Simulation summary

Crystal	Case	Theory	Remark	Result
In-for-Cu substitution at the (211) twin boundary in θ-CuAl<sub>2</sub>	one impurity atom per 0.74 nm²	DFT-r2SCAN	not checked against measurements; a lower, rearranged form isn't counted	solute segregation energy to the energetically preferred site from a substitutional site in bulk CuAl<sub>2</sub> (negative if bound) -0.41 eV
Co substituting for Cu at the coincidence interface of Al-terminated θ-CuAl2(001) with O-terminated α-quartz SiO2(0001)	one solute atom per 1.08 nm², matched at 3:5 surface cells, rotated by 15°, SiO2 strained by 3.5% and -0.4%	DFT-PBEsol	not checked against measurements; an idealized interface, with no sites tried inside the SiO2; the partner has distorted	solute segregation energy to the energetically preferred site from a substitutional site in bulk CuAl<sub>2</sub> (negative if bound) -0.41 eV
Mn substituting for Cu at the coincidence interface of Al-terminated θ-CuAl<sub>2</sub>(001) with Ta-terminated WC-type TaN(0001)	solute coverage 1 atom per 1.08 nm², 3:15 coincidence cell, 15° rotation, TaN strained 0.1% and -3.7%	DFT-PBEsol	not checked against measurements; an idealized interface, with no sites tried inside the TaN	solute segregation energy to the energetically preferred site from a substitutional site in bulk CuAl<sub>2</sub> (negative if bound) -0.31 eV
θ-CuAl<sub>2</sub>(001) (Al-terminated)/TiN(001) CSL interface with Zn in place of Al	solute coverage 1 atom per 0.72 nm², 1:4 coincidence cell, 0° rotation, TiN strained 0.3% and 0.3%	DFT-PBEsol	not checked against measurements; an idealized interface, with no sites tried inside the TiN	solute segregation energy to the energetically preferred site from a substitutional site in bulk CuAl<sub>2</sub> (negative if bound) 0.01 eV
Sn substituting for Al at the coincidence interface of Al-terminated θ-CuAl2(001) with two sheets of graphene	solute at the most open Al position (substitutional), 1.08 nm² per solute, 3:20 matched surface cells, 15° in-plane twist, 3.5% and -0.4% strain on graphene	r²SCAN+rVV10	not checked against measurements; an idealized interface, with no sites tried inside the graphene	impurity segregation energy with respect to a substitutional lattice site in bulk CuAl<sub>2</sub> (negative if bound) -0.75 eV
Co substituting for Cu at the coincidence interface of Al-terminated θ-CuAl2(001) with Ti(0001)	substituting for Cu 2.2 Å from the interface plane, one solute atom per 1.08 nm², matched at 3:15 surface cells, rotated by 15°, Ti strained by 0.1% and -3.6%	DFT-r2SCAN	not checked against measurements; an idealized interface, with no sites tried inside the Ti; the partner has distorted; the host has moments that may be an artifact; the interface was relaxed in a higher electronic state	impurity segregation energy with respect to a substitutional lattice site in bulk CuAl<sub>2</sub> (negative if bound) 0.13 eV